DFT results

We ran r2SCAN on orthorhombic Ca2Zn5Ge in #63 and found that its average QTAIM charge of Ca is 1.38 e, its average QTAIM charge of Zn is -0.32 e and its average QTAIM charge of Ge is -1.17 e.

When RuGa in C2/m is calculated with r2SCAN, the average QTAIM charge of Ru is -0.47 e and the average QTAIM charge of Ga is 0.47 e.

We ran r2SCAN on Heusler Ni2MnSi and found that its average QTAIM charge of Ni is -0.40 e, its average QTAIM charge of Mn is 0.74 e and its average QTAIM charge of Si is 0.07 e.

We ran r2SCAN+rVV10 on monoclinic Cs2Sb4S7 in #14 and found that its average QTAIM charge of Cs is 0.82 e, its average QTAIM charge of Sb is 1.19 e and its average QTAIM charge of S is -0.91 e.

We ran r2SCAN on rhombohedral Ca3RhO6 in #148 and found that its average QTAIM charge of Ca is 1.59 e, its average QTAIM charge of Rh is 2.02 e and its average QTAIM charge of O is -1.13 e.

When tetragonal Sc2RuCu in #123 is calculated with r2SCAN, the average QTAIM charge of Sc is 1.49 e, the average QTAIM charge of Ru is -1.78 e and the average QTAIM charge of Cu is -1.20 e.

We ran r2SCAN on RbLi2(BH4)3 in P6222 and found that its average QTAIM charge of Rb is 0.88 e, its average QTAIM charge of Li is 0.91 e, its average QTAIM charge of B is 1.78 e and its average QTAIM charge of H is -0.67 e.

We ran r2SCAN on Y2Ga3Sn in Pmm2 and found that its average QTAIM charge of Y is 1.59 e, its average QTAIM charge of Ga is -0.74 e and its average QTAIM charge of Sn is -0.97 e.